{"formula": "tellurium dioxide (100) on a germanium selenide (100) substrate", "xc": "r2SCAN+rVV10", "work of separation per unit area [J/m²]": 0.36, "d_min (film–substrate) [Å]": 3.10, "interfacial dipole shift [eV]": 0.25}
{"formula": "strontium titanate (110) on a calcium hexafluoroplatinate (01-12) substrate", "xc": "r2SCAN+rVV10", "work of separation per unit area [J/m²]": 1.06, "d_min (film–substrate) [Å]": 2.19, "interfacial dipole shift [eV]": -0.29}
{"formula": "Cs2HgO2(001) on an AlInAs2(100) [zincblende (110)] substrate", "xc": "r2SCAN+rVV10", "work of separation per unit area [J/m²]": 0.19, "d_min (film–substrate) [Å]": 3.77, "interfacial dipole shift [eV]": -1.63}
{"formula": "aluminum fluoride (10-14) on a lead sulfide (110) substrate", "xc": "r2SCAN+rVV10", "work of separation per unit area [J/m²]": 0.64, "d_min (film–substrate) [Å]": 2.42, "interfacial dipole shift [eV]": 2.68}